## Na3NiPd2O6 in C2/m, No. 12
HSE06 hybrid DFT results
computed direct band gap: 0.70 eV

## LaNi4Ge2 in I4/mcm
r2SCAN meta-GGA results
400–700 nm absorption cross section per volume of a sphere in water in the small-particle limit: 16 μm²/μm³
700–1350 nm absorption cross section per volume of a sphere in water in the small-particle limit: 6.2 μm²/μm³

## Ca2ZnIn in P4/mmm, No. 123
r2SCAN meta-GGA results
cell volume per atom: 26.3 Å³ per atom

## Ca2Pt3Ge4 in Cmce
r2SCAN meta-GGA results
cell volume per atom: 18.2 Å³ per atom

## BiMnO4 in Cmcm, No. 63
r2SCAN+U results
ΔE_hull: 186 meV atom⁻¹
crystallographic density Dx: 6.25 g/cm³
ΔHf (incl. SOC): -1.273 eV/atom

## IrI3 in C2/m
r2SCAN+rVV10 results
me* at 8° from [101]: 1.0 m_0
me* at 8° from [10−1]: 1.9 m_0
electron m* (∥ b): 3.2 m_0

## Sr2MgRuO6 in C2/m, No. 12
r2SCAN meta-GGA results
logarithmic volume derivative of the magnetic moment: 0.07
bulk modulus B: 143 GPa

## AgVO3 in Cmcm
r2SCAN meta-GGA results
energy separation between the two highest valence bands: 0.20 eV

## Fe(NH3)2C2O4 in C2/c
r2SCAN+U+rVV10 results
electron DOS effective mass: 8.5 m_0
effective conduction band density of states (300 K): 6.2e+20 per cm³
energy separation to the next conduction band of the same spin: 0.20 eV
hole DOS mass mdh: 35 m_0
valence band effective density of states Nv at room temperature: 5.3e+21 per cm³
VB1–VB2 splitting in the spin channel of the VBM: 1.00 eV

## GdCoOsSi2 in I-4m2, No. 119, 189Os Mössbauer effect
r2SCAN meta-GGA results
osmium isomer shift δIS (rel. to Ir-189 source): -0.28 mm/s

## NaSrZn2F8 in I-4, No. 82
r2SCAN meta-GGA results
Zn–F nearest-neighbor distance: 1.87 Å
Na–F nearest-neighbor distance: 2.39 Å
Sr–F nearest-neighbor distance: 2.43 Å

## C7H11O15S2Sc3 in P-1, No. 2
r2SCAN+rVV10 results
electron effective mass m* along a direction tilted 4° from the reciprocal axis a*: 6.9 m_0
electron effective mass me* at 12° from c: 45 m_0

## UIrGa in P-62m, No. 189, 193Ir Mössbauer effect
r2SCAN meta-GGA results
mean IS (vs. metallic Ir): 1.81 mm/s

## Sr2MgIrGa2 in Ibam, No. 72
r2SCAN meta-GGA results
hyperbolic window width: 0.00 eV
mean imaginary part of the interband dielectric function from 800 to 2500 nm: 27

## IrPd2Sn4 in R-3m, No. 166
r2SCAN meta-GGA results
imaginary part of the interband dielectric function at 0.5 eV: 28
imaginary part of the interband dielectric function at 0.75 eV: 24
imaginary part of the interband dielectric function at 1 eV: 32
imaginary part of the interband dielectric function at 1.25 eV: 27
imaginary part of the interband dielectric function at 1.5 eV: 17
imaginary part of the interband dielectric function at 2 eV: 20

## YZr2Co2 in I4/mmm
r2SCAN meta-GGA results
minimum Co–Co interatomic distance: 2.19 Å
Zr–Co nearest-neighbor distance: 2.62 Å
Y–Co nearest-neighbor distance: 3.30 Å